First-principles data

With r2SCAN+rVV10, we obtain for an O atom (bonded to 3 W of the surface) of reacted SOCl2 (split into S (on W), O (on W) and 2 × Cl (on W)) on uncovered (110) face of tungsten (0.88 nm⁻² coverage) (remark: other products may be lower) a distance from O to the nearest surface W atom of 2.02 Å, a maximum bond length r_max(O–W_surf) of 2.07 Å and a vertical offset Δz from the highest non-H atom of the pre-adsorption surface of 1.2 Å.